Calculated properties

CuPd in Pm3̄m, cubic, under uniaxial tension along [100], all other stress components relaxed by DFT-r2SCAN (remark: past the first instability in r2SCAN) → d(Cu–Cu) (most elongated Cu–Cu bond, tensile strain ε = 7.5%) 3.203 Å, d(Cu–Cu) (most elongated Cu–Cu bond, tensile strain ε = 8.8%) 3.241 Å, d(Cu–Cu) (most elongated Cu–Cu bond, tensile strain ε = 10%) 3.278 Å